DFT results

Compound  System  Functional  Remark  Result
unsupported 6-cation-layer ZrO2 (110) slab cleaved from the tetragonal P42/nmc phase  Miller indices based on a 3.6 × 3.6 × 5.2 Å unit cell, each surface carrying 2 extra O in peroxide form per 26 Å² cell  HSE06 on r2SCAN+rVV10 geometries  this method missed its lab check; the k-mesh can miss a band edge  IE from the bulk valence band edge (two-face mean) 9.20 eV
unsupported 16-cation-layer HfO2 (100) slab cleaved from the tetragonal P42/nmc phase  clean slab, indexed to a 3.6 × 3.6 × 5.2 Å bulk cell  r2SCAN+rVV10  not checked against measurements; the k-mesh can miss a band edge  ionisation potential averaged over the two faces 5.87 eV; electron affinity referenced to the mean vacuum level of the two surfaces 1.65 eV; calculated energy gap (counting any surface states) 4.22 eV
free-standing (001) slab of polar orthorhombic (Pca21) Hf0.5Zr0.5O2 with 6 cation layers  polar axis c, Hf and Zr in alternate planes, at +3% biaxial strain, bare, faces named by its polarization as cut  r2SCAN+rVV10  not checked against measurements; the film left that phase as it relaxed, and what it became depends on the search; the k-mesh can miss a band edge  ionization potential E_vac − E_VBM at the positively polarized surface 7.60 eV; ionisation energy I of the surface with negative bound charge 7.59 eV; χ (P⁺ surface) 3.64 eV; electron affinity (EA) on the face with negative polarisation charge 3.64 eV; calculated energy gap (counting any surface states) 3.95 eV